PBEsol predicts that BaCaW$_{2}$S$_{8}$ [No. 82] (remark: doubtful: the cell and its end members may not have kept one structure) has a mixing energy relative to BaWS$_{4}$ and CaWS$_{4}$ in the I41/a structure of 12.38 meV atom⁻¹.